Simulation summary

When strontium-doped Hf₀.₅Zr₀.₅O₂ in the polar Pca2_1 phase, Sr on 3.12% of cation sites with compensating V_O on 1.56% of O sites ((111) film, equibiaxial strain -2%, one SQS realization, cell contents Zr₁₆Hf₁₅SrO₆₃) is calculated with r²SCAN+rVV10, the average Bader charge of Sr is 1.59 e, the average Bader charge of Hf is 2.72 e, the average Bader charge of Zr is 2.68 e and the average Bader charge of O is -1.35 e.